Calculations on one Ne atom in densified glassy SiO2 (diffusion bottleneck of a single cell, in an Si8O8 ring, centered 2 Å from the closest atom of the guest-free glass, closest contact d(Ne–O) = 2.31 Å) with PBE0-D3(BJ) on r2SCAN+rVV10 geometries (remark: not checked against measurements; the glass is a bond-switching model) yield an activation energy for permeation, from the gas phase to the top of the easiest path through the glass of 0.62 eV and an ETS − E_min for diffusion (TS: highest point of the easiest path through the glass, min: lowest-energy site) of 0.72 eV.